DFT results

GaAl₂N₃ [P31m], neutral V(Al) (site 2 of 2), 36-atom cell
functional: r2SCAN+D4
net μ_spin per cell: 3 μ_B
largest on-site spin moment: 0.488 μ_B

MgZn₂S₂Se [Imm2], Sb(Mg), 1 in 9
functional: r2SCAN meta-GGA
a: 3.909 Å
lattice parameter b: 3.970 Å
lattice parameter c: 16.93 Å
average distance from the dopant site to its 4 nearest neighbors: 2.766 Å
change in cell volume per atom: 1.228 %